* CuNi$_4$Pt$_5$ (P4/mmm, #123): DFT (LDA) density of states within about 0.4 eV of the Fermi level 1.529 states/eV per atom, spin polarisation near the Fermi level -18.46 %, largest spin moment on one atom 0.530 μB
* Ga$_4$Pd$_3$IrCa$_2$ (C222, #21): r²SCAN+SOC density of states within about 0.4 eV of the Fermi level 0.406 states/eV per atom
* Ta$_4$Hf$_2$SiGe$_3$ (Amm2, #38): AM05 density of states within about 0.4 eV of the Fermi level 0.333 states/eV per atom
* InCo$_4$S$_8$ (F$\bar{4}$3m, #216), neutral In-on-S antisite defect (InS) (4-fold site), supercell size: 26 atoms: DFT (PBEsol) density of states within about 0.4 eV of the Fermi level 0.473 states/eV per atom